{"compound": "substitutional N on the O site in amorphous In-Zn-O (In:Zn = 2:1)", "system": "In–O bond distances of 2.09, 2.09 and 2.12 Å at this oxygen site before the defect is introduced", "method": "HISS", "remark": "a learned potential made the glass; not checked against measurements, and a related check on crystals missed; a single hole may be bound too weakly; one site in one model; includes a lasting rearrangement of the glass", "transition level below conduction band (0/-1) [eV]": 0.28, "transition level above valence band (0/-1) [eV]": 2.47}
{"compound": "Gd-substituted polar orthorhombic HfO2 with Gd on 6.25% of cation sites and 1.56% of the O sites vacant to compensate it", "system": "(001) film, -3% biaxial strain, one Hf30Gd2O63 SQS", "method": "r2SCAN", "remark": "not checked against measurements; 4f levels left out", "theoretical band gap (counting any defect levels) [eV]": 3.85}